Mg4CdSe5 (Cmc21) was studied in a switching path (energies and Berry phases in r²SCAN+rVV10), where its ideal polarisation reversal field equals 22.5 MV/cm.

rhombohedral Mn13Cu11O32 (R32) was studied in r²SCAN+U, where its maximum magnetic moment on an individual atom equals 4.16 Bohr magnetons, its magnetization equals 0.57 T and its E(lowest non-FM order) − E(FM) equals -21 meV per magnetic atom.

tetragonal CaSr4Si3 (I4/mcm) was studied in DFT-r2SCAN, where its theoretical density equals 3.14 g/cm^3, its energy above the lowest-energy combination of other phases equals 10 meV/atom, its cohesive energy per atom equals 3.41 eV per atom and its density of states at the Fermi level equals 0.15 per eV per atom.

Within DFT-r2SCAN, rhombohedral Nb3TiO6 (R-3) (temperature: 300, carriers: holes, doping: 19) is found to have a longitudinal (P-wave) modulus fed into AMSET of 270 GPa.

hexagonal Al2CuAgO4 (P-6m2) was studied in a fit to the RPA's screening (on r²SCAN's bands), where its screening wave vector equals 1.41 Å⁻¹.

Within DFT-r2SCAN, the (101) monoclinic V2Hf2C3 surface (C2/m) is found to have a workfunction of 3.76 eV.

The (01-18) surface of ZnAlAsSe (R3m) was studied in r²SCAN+rVV10, where its surface energy per unit area equals 0.78 J m⁻².

Within DFT-HSE06, triclinic V2SiO5 (P-1) is found to have a computed Eg^dir of 3.04 eV.

The (101) surface of Li3Sr3Ni4N4 (Immm) (no spin) was studied in DFT (LDA), where its workfunction equals 2.81 eV.

YCo2Ga3 (Cmcm) (wavelength: 633, thickness: 10) was studied in r²SCAN, for the best-conducting or the mean polarisation (remark: above a zero of ε1 at 0.30 eV that is too damped to count), where its lowest plasmon resonance energy (max-conductivity or avg. polarization) equals 14.83 eV.

Within r²SCAN+rVV10, tetragonal TiLiO2 (I41/amd) (remark: the magnetic order is undecided) is found to have a net spin moment of 0.00 Bohr magnetons per atom.

Within DFT-r2SCAN, orthorhombic Mo2Sc5C7 (Cmmm) is found to have a r2SCAN-calculated λ × mean-squared phonon energy of 506 meV² and a r2SCAN logarithmically averaged phonon energy ħω_log of 36.1 meV.